First-principles data

We ran r2SCAN+rVV10 on WPt2Co intermetallic (Cmcm) (external pressure of 4 GPa) and found that its calculated band gap Eg is 0.0 eV.
When Fe3Pd3Mn2 intermetallic (Pmmm) (under biaxial strain of +0.8% in the (001) plane) is calculated with GGA-PBEsol (remark: not the ground state), the calculated band gap Eg is 0.0 eV.
When C6H6INO (P2_1) (external pressure of 1.5 GPa) is calculated with rVV10 (remark: doubtful: the cell may not be fully relaxed), the calculated band gap Eg is 2.9 eV.
We ran TM on LaAu2CdGa2 intermetallic (P-3m1) (remark: doubtful: the cell isn't fully relaxed) and found that its calculated band gap Eg is 0.0 eV.
When ordered Ba0.5Sr0.5Te (P4/mmm) is calculated with SCAN, the calculated band gap Eg is 2.0 eV.
When CdO (Fm-3m) (+2% biaxial strain in the (001) plane, other dimensions held) is calculated with HSE (remark: doubtful), the calculated band gap Eg is 0.7 eV. Experiment gives unstrained CdO (rock-salt, Fm-3m) a band gap of 0.8 eV (298 K, indirect).
We ran GGA-PBEsol on a nanosheet of tungsten molybdenum sulfide WMo2S6 and found that its calculated band gap Eg is 1.7 eV.
When the chromium gallium selenide Cr2Ga2Se5 (P-3m1) is calculated with HSE, the calculated band gap Eg is 0.0 eV.
We ran HSE12 on Ag2ZnSnSe2Te2 (C2) and found that its calculated band gap Eg is 0.8 eV.
We ran MVS on WOBrCl3 (P1) and found that its calculated band gap Eg is 1.9 eV.
When InAl5PSb5 (P3m1) is calculated with revPBE0, the calculated band gap Eg is 1.1 eV.
When digadolinium carbide (R-3m) (-3% uniaxial strain parallel to [0001]) is calculated with PBEsol+SOC, the calculated band gap Eg is 0.0 eV.